Simulation summary

Within DFT-PBEsol, rhombohedral SnIrF6 (R-3) (keeping the PbIrF6 lattice) is found to have a lowest Γ-point phonon frequency excluding acoustic modes (imaginary reported as negative) of 81.75 cm^-1.

cubic TiNbVW (F-43m) ((001) biaxial strain, ε = -0.75%) was studied in optB88-vdW, where its volume per atom equals 16 Å3/atom.